{"compound": "Ba₄LaSbTe₄", "space_group": "I4/mmm", "method": "r2SCAN+rVV10 with independent particles and HSE06's gap, where absorption reaches 1 per μm", "threshold energy hν for an absorption coefficient of 1 per micron [eV]": 0.73}
{"compound": "NiPdInSb", "space_group": "P3m1", "method": "r²SCAN", "mass per unit volume [g/cc]": 8.96, "atomisation energy per atom [eV/atom]": 3.77, "DOS at E_F [per eV per atom]": 0.485}
{"compound": "Y₂TlGe₂", "space_group": "P4/mbm", "method": "r²SCAN", "atomic volume [A^3/atom]": 23.5}
{"compound": "ThGeTe", "space_group": "I4/mmm", "method": "r²SCAN", "E_f [eV/atom]": -1.14}
{"compound": "Nb2CSb", "space_group": "P63/mmc", "method": "LDA", "total magnetic moment per atom [μB/atom]": 0.00}
{"compound": "BaZnGaPb₂", "space_group": "I4mm", "method": "r²SCAN", "minimum eigenvalue of the electron-phonon resistivity tensor ρ_e-ph at 300 K [uOhm cm]": 10.64, "electrical resistivity anisotropy ratio (max/min)": 9.09, "electrical resistivity due to phonon scattering at 77 K, calculated with Ziman's formula and the r2SCAN functional [uOhm cm]": 3.31, "temperature coefficient of the phonon-limited resistivity at 300 K in r2SCAN [% per K]": 0.342, "Drude relaxation time at 300 K (r2SCAN) [fs]": 10.8, "ħω_p (r²SCAN) [eV]": 5.47}
{"compound": "RbAgZnTe₂", "space_group": "P2₁/c", "method": "r2SCAN+rVV10", "total magnetic moment per atom [μB/atom]": 0.00}
{"compound": "NiPtZn2", "space_group": "Pmmm", "method": "GGA-PBEsol", "minimum eigenvalue of the electron-phonon resistivity tensor ρ_e-ph at 300 K [uOhm cm]": 2.75, "electrical resistivity anisotropy ratio (max/min)": 1.98, "phonon contribution to the electrical resistivity at 77 K (Ziman formula) [uOhm cm]": 0.68, "phonon-limited temperature coefficient of resistivity α (300 K) [% per K]": 0.36, "electron momentum relaxation time at 300 K (Drude model) [fs]": 30.2, "Drude plasma frequency ω_p from PBEsol [eV]": 6.43}